Computed values

crystal & symmetry & system & functional & remark & heat of formation [eV/atom] & lab value \\
\hline
tetragonal Mn$_3$GeC & I4/mcm, no. 140 & - & DFT-PBE & - & -0.1 & - \\
monoclinic Au$_5$Cu$_3$Sn$_8$ & C2/m, no. 12 & - & MACE-MPA-0 (machine-learned potential) & - & -0.1 & - \\
monoclinic TaNb$_3$P$_4$ & C2, no. 5 & - & DFT-PBEsol & - & -1.1 & - \\
tetragonal Pb$_3$SnTi$_2$O$_9$ & P4mm, no. 99 & - & DFT-PBE & - & -2.0 & - \\
tetragonal BaCaTi$_2$O$_6$ & P4/mmm, no. 123 & - & DFT-PBEsol & - & -3.2 & - \\
trigonal CdZnSe$_2$ & P3m1, no. 156 & - & DFT (r2SCAN) & - & -0.8 & - \\
trigonal V$_2$SSe$_3$ & P3m1, no. 156 & - & DFT (r2SCAN) & doubtful: it includes the strain energy of another functional's geometry & -0.9 & - \\
trigonal TaWS$_4$ & P$\bar{3}$m1, no. 164 & - & PBE+D3(BJ) & - & -1.0 & - \\
rhombohedral Hf$_2$Zr$_2$GeO$_{10}$ & R$\bar{3}$m, no. 166 & - & MACE-MPA-0 (machine-learned potential) & - & -3.1 & - \\
ScSbSeTe$_2$ & - & free-standing 2D crystal & MACE-MPA-0 (machine-learned potential) & - & -0.8 & - \\
CoCuAl2 & P4/mmm & - & DFT-PBEsol & - & -0.4 & - \\
orthorhombic Ba$_3$CoNbO$_7$ & Aea2, no. 41 & - & PBE+U & - & -2.8 & - \\
rhombohedral Co$_3$Ag$_3$Sn$_2$ & R3m, no. 160 & - & RPBE & doubtful: it includes the strain energy of another functional's geometry & 0.4 & - \\
tetragonal Sr$_2$TiN$_2$Br$_2$ & I4/mmm, no. 139 & - & SevenNet-0 (machine-learned potential) & doubtful: it relaxed to a cell whose proportions differ from the given one's by over 8% & -1.6 & - \\
hexagonal NbSiC$_2$ & P6$_3$mc, no. 186 & - & DFT (r2SCAN) & doubtful: it includes the strain energy of another functional's geometry & 0.0 & - \\
rhombohedral RuCo$_2$PdSi$_8$ & R3m, no. 160 & - & PET-OMat-S (machine-learned potential) & - & -0.4 & - \\
ScCu2GaO4 & C2/m & - & MACE-MPA-0 (machine-learned potential) & - & -2.0 & - \\
orthorhombic HfSi$_3$O$_8$ & Pmm2, no. 25 & - & DFT-PBE & - & -2.6 & - \\
Co3Ag & Pmmm & - & DFT-PBE & doubtful: it includes the strain energy of another functional's geometry & 0.3 & - \\
tetragonal BaNi$_2$GaSi & I4mm, no. 107 & - & MACE-MPA-0 (machine-learned potential) & - & -0.4 & - \\
Ni2CuIn3 & Cmmm & - & PET-OMat-S (machine-learned potential) & - & -0.1 & - \\
hexagonal Ga$_2$SeS & P$\bar{6}$m2, no. 187 & P-6m2 order with 0% unlike pairs & DFT (r2SCAN) & doubtful: it includes the strain energy of another functional's geometry & -0.7 & - \\
trigonal PbSi$_2$C$_3$ & P3m1, no. 156 & - & PET-OMAD-S+D3(BJ) (machine-learned potential) & - & 0.5 & - \\
tetragonal perovskite SrHfO$_3$ & - & - & DFT (r2SCAN) & - & -3.7 & SrHfO3 (monoclinic): formation enthalpy -1827 kJ/mol, or -3.787 eV/atom \\